Computed values

Calculations on a neutral Au vacancy (VAu) (site 1 of 3) in tetragonal Au4 Ga3 In1 Sr2 (P-4m2) (calculated in a cell of 30 atoms) with WC yield a near-Fermi-level density of states (DOS, window half-width ≈ 0.4 eV) of 0.460 states/eV per atom.

With MS0, we obtain for the (100) surface of tetragonal Si₂C (disilicon carbide) (I-4m2) (6.5 Å thick film) a near-Fermi-level density of states (DOS, window half-width ≈ 0.2 eV) of 0.127 states/eV per atom.

With SOGGA, we obtain for the (010) surface of orthorhombic Al2 Au2 Zn1 (Pmmn) (6.5 Å thick film) a work function φ of 4.48 eV.

Calculations on trigonal C1 Ge3 Si2 (P3m1) with PET-OMAD-S (machine-learned potential) yield a bulk modulus B of 91 GPa.